{"compound": "MgAl₂Se₄", "space_group": "Cccm", "method": "MACE-MPA-0 (machine-learned potential)", "lowest zone-center optical phonon frequency (negative if imaginary) [cm-1]": -94.95}